We ran r2SCAN with spin–orbit coupling on holes in monoclinic ScBiAg2Se4 (P2/m) (remark: The undoped crystal's own electrons and holes change the coefficient by 10 μV/K or more up to 10¹⁸ per cm³ at 600 K and up to 10¹⁹ at 900 K, and the second set's often at heavier doping and lower temperature too. Those values hang on the gap, and on giving electrons and holes the same relaxation time. r2SCAN usually makes a gap too narrow. HSE06 gives these bands a gap of 0.70 eV) and found that its Seebeck coefficient (1e+18 cm⁻³ doping, 900 K) is 119 μV/K, its Seebeck coefficient (1e+19 cm⁻³ doping, 900 K) is 329 μV/K, its Seebeck coefficient (1e+20 cm⁻³ doping, 900 K) is 224 μV/K and its Seebeck coefficient (1e+21 cm⁻³ doping, 900 K) is 100 μV/K.
We ran HSE06 with spin–orbit coupling on electrons in monoclinic AgIrS2O8 (C2/m) and found that its Seebeck coefficient (1e+18 cm⁻³ doping, 900 K) is -805 μV/K, its Seebeck coefficient (1e+19 cm⁻³ doping, 900 K) is -607 μV/K, its Seebeck coefficient (1e+20 cm⁻³ doping, 900 K) is -408 μV/K and its Seebeck coefficient (1e+21 cm⁻³ doping, 900 K) is -206 μV/K.